We ran RPBE on Nb_2 cluster on the clean Ta-terminated θ-TaN(0001) surface (lowest-lying isomer found, unreacted with the support) (remark: the same calculation in r2SCAN+rVV10 missed its lab check) and found that its per-atom dissociation energy of the supported cluster into isolated adatoms is 0.43 eV, its binding energy of one atom to the rest of the adsorbed cluster, relative to an isolated adatom (positive if bound) is 0.86 eV, its energy per atom above the bulk-metal reference is 0.35 eV and its average binding energy per atom of the supported cluster, free-atom reference (positive = bound) is 6.03 eV.